[PBE+U] O₈W₂Zr (space group No. 198): bulk modulus B0 = 92 GPa [experiment: bulk modulus = 72.5 GPa (cubic)]
[r²SCAN+U] hexagonal Ce₂O₃: computed Eg (direct) = 1.33 eV [experiment: band gap = 2.4 eV]
[MS2] rock-salt SeYb: elastic stiffness coefficient c33 = 160 GPa, elastic stiffness coefficient c44 = 29.5 GPa, elastic stiffness coefficient c66 = 29.5 GPa
[revPBE+D3] rock-salt MnO (space group No. 225) (remark: D3 may have made this false): unit-cell edge length a = 4.457 Å [experiment: a = 4.445 Å (rock-salt, listed as Mn1-xO)]